- bare Ni(111) surface, ordered monolayer of the thiol C6H6S (R-SH → RS* + ½ H2, R = phenyl), 3.85 molecules/nm², 2 per cell: rev-vdW-DF2 (remark: this kind of calculation missed its lab check; a ring has leant over, and binds through its carbons) ML thickness (top atom of uncoated substrate to top atom of film, leaving out H) 4.7 angstrom
- unmodified AlN (10-10) surface, ordered monolayer of the sulfonic acid C6H6O3S (R-SO3H → RSO3* + H*, R = phenyl, H* on a surface anion), 3.24 molecules/nm², 1 per cell: rev-vdW-DF2 (remark: this kind of calculation missed its lab check) ML thickness (top atom of uncoated substrate to top atom of film, leaving out H) 6.0 angstrom
- bare Au(111) surface, ordered monolayer of the amine C6H7N (R-NH2 → RNH2*, R = phenyl), 3.92 molecules/nm², 2 per cell: rev-vdW-DF2 (remark: this kind of calculation missed its lab check; without the herringbone reconstruction; not every molecule is bonded to the surface) ML thickness (top atom of uncoated substrate to top atom of film, leaving out H) 5.7 angstrom
- unmodified RuO2 (110) surface, ordered monolayer of the sulfonic acid C8H18O3S (R-SO3H → RSO3* + H*, R = octyl, H* on a surface anion), 3.4 molecules/nm², 2 per cell: rev-vdW-DF2 (remark: this kind of calculation missed its lab check; r2SCAN+rVV10's magnetism here may be an artefact; without spin, though the layer may be magnetic) ML thickness (top atom of uncoated substrate to top atom of film, leaving out H) 8.1 angstrom
- bare monoclinic WO3(001), ordered monolayer of the phosphonic acid C6H2F5O3P (R-PO(OH)2 → RPO3H* + H*, R = pentafluorophenyl, H* on a surface anion), 1.84 molecules per nm², 1 per cell: rev-vdW-DF2 (remark: this kind of calculation missed its lab check; protons moved, so the layer isn't quite the equation's product) ML thickness (top atom of uncoated substrate to top atom of film, leaving out H) 4.5 angstrom
- bare Re(0001) surface, ordered monolayer of the carboxylic acid C5H10O2 (R-COOH → RCOO* + ½ H2, R = butyl), 3.81 molecules/nm², 1 per cell: rev-vdW-DF2 (remark: this kind of calculation missed its lab check) ML thickness (top atom of uncoated substrate to top atom of film, leaving out H) 5.2 angstrom
- bare Al(111) surface, ordered monolayer of the carboxylic acid C8H8O2 (R-COOH → RCOO* + ½ H2, R = benzyl), 4.84 molecules/nm², 2 per cell: rev-vdW-DF2 (remark: this kind of calculation missed its lab check) ML thickness (top atom of uncoated substrate to top atom of film, leaving out H) 7.5 angstrom
- bare tetragonal SrTiO3(001), TiO2-ended, ordered monolayer of the sulfonic acid C18H38O3S (R-SO3H → RSO3* + H*, R = octadecyl, H* on a surface anion), 4.95 molecules/nm², 3 per cell: rev-vdW-DF2 (remark: this kind of calculation missed its lab check) ML thickness (top atom of uncoated substrate to top atom of film, leaving out H) 22.8 angstrom
- bare Rh(111) surface, ordered monolayer of the carboxylic acid C9H18O2 (R-COOH → RCOO* + ½ H2, R = octyl), 5.36 molecules/nm², 1 per cell: rev-vdW-DF2 (remark: this kind of calculation missed its lab check) ML thickness (top atom of uncoated substrate to top atom of film, leaving out H) 12.9 angstrom
- bare m-ZrO2(001) surface, ordered monolayer of the phosphonic acid C12H27O3P (R-PO(OH)2 → RPO3H* + H*, R = dodecyl, H* on a surface anion), 2.48 molecules/nm², 2 per cell: rev-vdW-DF2 (remark: this kind of calculation missed its lab check; protons moved, so the layer isn't quite the equation's product; includes a rearrangement of the surface) ML thickness (top atom of uncoated substrate to top atom of film, leaving out H) 8.9 angstrom
- bare Ru(10-10) surface, ordered monolayer of the thiol C4H10S (R-SH → RS* + ½ H2, R = butyl), 3.49 molecules/nm², 2 per cell: rev-vdW-DF2 (remark: this kind of calculation missed its lab check) ML thickness (top atom of uncoated substrate to top atom of film, leaving out H) 4.5 angstrom
- bare m-HfO2(-111) surface, ordered monolayer of the phosphonic acid C6H2F5O3P (R-PO(OH)2 → RPO3H* + H*, R = pentafluorophenyl, H* on a surface anion), 2.29 molecules/nm², 1 per cell: rev-vdW-DF2 (remark: this kind of calculation missed its lab check; protons moved, so the layer isn't quite the equation's product) ML thickness (top atom of uncoated substrate to top atom of film, leaving out H) 7.2 angstrom
- bare Pt(111) surface, ordered monolayer of the alkyne C12H5F17 (R-C≡CH → RCC* + ½ H2, R = 1H,1H,2H,2H-perfluorodecyl), 3.75 molecules/nm², 1 per cell: rev-vdW-DF2 (remark: this kind of calculation missed its lab check) ML thickness (top atom of uncoated substrate to top atom of film, leaving out H) 16.0 angstrom
- bare Mo(110) surface, ordered monolayer of the thiol C6H6S (R-SH → RS* + ½ H2, R = phenyl), 4.09 molecules/nm², 2 per cell: rev-vdW-DF2 (remark: this kind of calculation missed its lab check; a ring has leant over, and binds through its carbons) ML thickness (top atom of uncoated substrate to top atom of film, leaving out H) 5.1 angstrom
- unmodified TiC (100) surface, ordered monolayer of the thiol C18H38S (R-SH → RS* + ½ H2, R = octadecyl), 3.57 molecules/nm², 1 per cell: rev-vdW-DF2 (remark: this kind of calculation missed its lab check) ML thickness (top atom of uncoated substrate to top atom of film, leaving out H) 15.8 angstrom
- uncoated rutile-phase SnO2(110), ordered monolayer of the carboxylic acid C12H22O2 (R-COOH → RCOO* + H*, R = undec-10-enyl, H* on a surface anion), 2.33 molecules/nm², 1 per cell: rev-vdW-DF2 (remark: this kind of calculation missed its lab check; sensitive to the slab's thickness) ML thickness (top atom of uncoated substrate to top atom of film, leaving out H) 7.5 angstrom